Relaxed structures from a DFT study of the aqueous cleavage of the Ge-Si bond of GeH2(SiH3)-SiH3 (a cluster model of SiGe) by OH⁻; 1 further explicit water

They can include metastable forms and fragments. Learned potentials proposed many of the starting structures.

The reactants' complex (1 Ge, 11 H, 2 O and 2 Si atoms, charge -1, singlet), relaxed in B3LYP-D4 in a continuum of water:
16
pbc="F F F"
Si 0.3 1.977 -1.52
Ge 0.328 -0.4 -1.275
Si 1.587 -1.048 0.65
O -1.955 0.793 1.708
O -1.931 -1.745 1.665
H -0.649 2.398 -2.585
H 1.658 2.46 -1.886
H -0.099 2.628 -0.246
H -1.115 -0.94 -1.194
H 0.978 -1.023 -2.533
H 3.027 -0.765 0.409
H 1.438 -2.499 0.935
H 1.156 -0.277 1.843
H -1.052 1.131 1.618
H -1.756 -1.992 0.746
H -1.914 -0.697 1.665

The products' complex (1 Ge, 11 H, 2 O and 2 Si atoms, charge -1, singlet), relaxed in B3LYP-D4 in a continuum of water:
16
pbc="F F F"
Si 0.405 -0.023 -2.158
Ge -1.483 -0.893 -0.939
Si 0.053 1.747 1.994
O -0.971 -1.762 0.508
O 1.574 -2.009 0.739
H 1.233 -1.125 -2.723
H 1.288 0.805 -1.293
H -0.036 0.831 -3.298
H -2.44 0.285 -0.578
H -2.294 -1.825 -1.896
H -0.542 2.081 0.678
H 1.277 0.935 1.793
H -0.926 0.983 2.804
H 1.898 -1.14 1.018
H 0.408 3.001 2.706
H 0.555 -1.891 0.644

An intermediate (1 Ge, 11 H, 2 O and 2 Si atoms, charge -1, singlet), relaxed in B3LYP-D4 in a continuum of water:
16
pbc="F F F"
Si -1.087 -0.597 -1.556
Ge 1.292 -0.495 -1.311
Si -0.582 -0.793 2.297
O 1.693 0.429 0.222
O 0.833 3.017 -0.088
H -1.427 -0.834 -2.987
H -1.668 -1.698 -0.749
H -1.686 0.695 -1.138
H 1.956 -1.886 -1.21
H 1.987 0.335 -2.406
H -0.836 -2.299 2.294
H -0.547 -0.615 3.815
H -2.032 -0.362 2.094
H 1.068 0.094 0.944
H -0.116 2.922 -0.259
H 1.152 2.088 0.037
